{"compound": "ferroelectric orthorhombic hafnia", "system": "Lu dopant on a Hf site (Lu_Hf), charge +1, spin 1, about C1 symmetry, nucleus: Lu with 7 O at 2.13 to 2.39 Å, part of the defect, 2.35 Å from the atom with the most spin", "method": "r2SCAN on HSE06 geometries", "remark": "a lower, rearranged state exists; the electron may be partly the host's own", "net spin on the atom (in its Voronoi cell) [electrons]": 0.015}